Sc2CI2 (R-3m) was studied in r2SCAN+rVV10, where its sliding energy barrier equals 1.13 meV/Å².
CaLa (P4/mmm) was studied in DFT-r2SCAN (remark: the magnetic order is undecided), where its magnetic moment equals 0.11 Bohr magnetons per atom.
Within PBEsol, Si: the Si(001) surface with 1 B, 1 Cl and 2 Si added, structure 96fc90 is found to have an energy difference ΔE with respect to the starting configuration of -0.08 eV.
Ba3WO6 (Fm-3m) was studied in DFT-HSE06, where its calculated smallest direct gap equals 4.13 eV.
the Ag epilayer grown at 0.001 monolayers/s on a +2%-strained Ag(100) substrate held at 220 K was studied in PBE barriers and bonds in kinetic Monte Carlo, where its decimal logarithm of the island density per square centimetre equals 12.83 and its exposed seed area fraction after 1 ML of deposition equals 5.35 %.
La2IrGe2 (Cmcm) was studied in r2SCAN+rVV10, where its enthalpy of formation equals -0.88 eV per atom.
Within DFT-r2SCAN, ScCuPb (P6_3mc) is found to have a magnetic moment of 0.00 Bohr magnetons per atom.
Within r2SCAN+rVV10, Pt11Bi (C2/m) is found to have an enthalpy of formation of 0.02 eV per atom.